methylated a-SiO2 slab modeling SiOCH, bearing 2.8 Si-CH3 groups and 1.4 OH groups per nm², reaction O-[C3H9Si]* + Ru(acac)2(CO)2 → O-Ru(acac)(CO)2* + [C3H9Si]acac (Ru(acac)2(CO)2 = bis(acetylacetonato)dicarbonylruthenium) at a full inhibitor layer of (dimethylamino)trimethylsilane (bound by SiMe3(NMe2) + H* → SiC3H9* + C2H7N; 0.7 per nm²), 1.45 nm² cell | r2SCAN+rVV10 (remark: not checked against measurements; one patch of a glass that a learned potential made; the slab may have a lower form) | saddle-point energy relative to the isolated reactants: 2.40 eV | activation barrier relative to the adsorbed state: 3.36 eV | energy of the adsorbed products relative to the separated reactants: 1.84 eV | E(separated products) − E(separated reactants): 1.91 eV